DFT results

Formula  System  Theory  Remark  Result
Ru(chd)(CO)2 adsorbed on Ru/Si-terminated CsCl-type RuSi(110)  chd: 1,3-cyclohexadiene  rev-vdW-DF2  -  shortest bond from adsorbate Ru to surface Si 2.40 Å; shortest bond from adsorbate Ru to surface Ru 2.81 Å; shortest bond from adsorbate C to surface Ru 2.10 Å; longest Ru-C bond length within the adsorbate 2.26 Å; longest C-C bond length within the adsorbate 1.53 Å; C-O bond length within the adsorbate 1.18 Å
RuF adsorbed on Ru(0001) already carrying 15.7 Si adatoms per square nanometre  slab area 1.02 × 10⁻¹⁴ cm² per cell  rev-vdW-DF2  the layer is metastable  shortest bond from adsorbate Ru to surface Si 2.27 Å; Ru-F bond length within the adsorbate 1.88 Å